Computed values

Within r²SCAN, LiAuF2 [R-3m] is found to have a mh* (harmonic average over directions) of 0.589 m0.
Ga3PBi2 [P4/mmm] (on the lattice of In3PBi2) was studied in PBEsol, where its electronic DOS in a window of about ±0.2 eV centered on the Fermi energy equals 0.518 states/eV per atom.